Calculated properties

| Compound | Case | Method | Remark | Activation barrier (from the adsorbed state) [eV] | Transition-state energy (relative to the separated reactants) [eV] | Reverse barrier (from the adsorbed products) [eV] | Overall barrier (largest rise from any state to a later one, desorption included) [eV] |
|---|---|---|---|---|---|---|---|
| Si(100)-(2×1), with one F on each dimer atom | etch step (*Si)2(*SiF)Si• + NF3(g) → (*Si)2(*SiF)SiF + NF2(g) (the dangling bond taking F from NF3), 1.18 nm² cell | r2SCAN+rVV10 | this method missed its lab check on barriers; semilocal DFT tends to lower or remove radicals' barriers | 0.20 | -0.06 | 3.24 | 0.20 |